| Formula | Symmetry | Case | Functional | Remark | Result |
|---|---|---|---|---|---|
| SiO₂(101) (α-cristobalite, single SiOH: 4.9 nm⁻²) | - | O atom (in C9H23HfN2O; bonded to C and Hf; accepting an H bond from O) of the adsorbed product of the step O-Hf(NEtMe)3* + iPrOH → O-Hf(NEtMe)2(OiPr)* + HNEtMe (earlier: Hf(NEtMe)4 binds at O-H and loses NEtMe as HNEtMe), surface concentration Γ = 0.61 nm⁻² | r²SCAN on r²SCAN+rVV10 geometries | the product may have lower forms | atoms-in-molecules (AIM) charge on O in the ground state -1.24 e; Bader charge of O with the core hole (hole charge included) -0.72 e; adsorbate Bader electron gain in the core-hole state (overstates charge transfer) 0.13 |
| wurtzite ZnO | P63mc | As on Zn's site, charge +1 | DFT (r2SCAN) | - | average net Bader charge of 3 oxygen atoms at a distance of 1.8 Å from the defect centre -1.23 e; Bader partial charge q on one oxygen atom lying 2.7 Å from the defect center -1.26 e; average net Bader charge of 4 zinc atoms at a distance of 3.2 Å from the defect centre 1.27 e; average net Bader charge of 5 zinc atoms at a distance of 3.3 Å from the defect centre 1.27 e; average net Bader charge of 2 zinc atoms at a distance of 3.4 Å from the defect centre 1.28 e |
| HfN | Fm3̄m | interstitial O diffusion, at the energy maximum along the 3D migration pathway, 4 Hf and 2 N around O, host N pushed off regular sites | DFT (r2SCAN) | - | q_Bader(O) -1.29 e; Bader atomic volume of oxygen 8.6 Å³ |
| a-Al₂O₃ with OH coverage of 7.2 nm⁻² | - | surface O atom (bonded to 3 Al; accepting an H bond from O; 3.0 Å below the adsorbate-free surface's top heavy atom) beside intact adsorbed SiF4, surface concentration Γ = 0.90 nm⁻² | r²SCAN on r²SCAN+rVV10 geometries | one small patch, and a learned potential made the glass; the surface is metastable, as it has a lower form; a bond of the surface opens | atoms-in-molecules (AIM) charge on O in the ground state -1.63 e; Bader charge of O with the core hole (hole charge included) -0.93 e |